Computed values

At the r2SCAN-D4/SMD//B3LYP-D4 level, the combined attack of HF and H₃O⁺ on an InCl₂(H₂O)-NHIn(OH)₂(H₂O) cluster representing InN with In–N bond rupture in aqueous medium (3 further explicit waters, etchant at 1 mol/L, its parts already together, a path on which the metal first binds the new group) (remark: this method missed its lab check; the metal has fewer neighbors than in many solids, so may react far more easily than its film; the metal may hold too few waters; ωB97M-V's barriers on metals are below measured ones; forms with a further bridge, which can be much lower, were left out) shows a Gibbs free energy barrier at 25 °C (largest rise from the reactants or any preceding minimum) of 61.1 kJ mol⁻¹ and a decadic logarithm of the Eyring–Polanyi rate per bond in s⁻¹ at 25 °C with the pre-formed etchant complex at 1 mol dm⁻³ of 2.1.